First-principles data

m-HfO₂, Ir substitutional on Hf, net spin 3 μB at charge +2 and 2 μB at charge +1, in a metastable form at charge +1
functional: DFT (r2SCAN)
remark: the spin is unsure; such values missed their lab check
relaxation energy (charge +2, from the geometry of charge +1): 0.63 eV
Huang Rhys factor (charge +2, from the geometry of charge +1): 16
effective phonon energy (charge +2, along the +2/+1 configuration coordinate): 27 meV
relaxation energy (charge +1, from the geometry of charge +2): 0.73 eV
Huang Rhys factor (charge +1, from the geometry of charge +2): 19
effective phonon energy (charge +1, along the +2/+1 configuration coordinate): 29 meV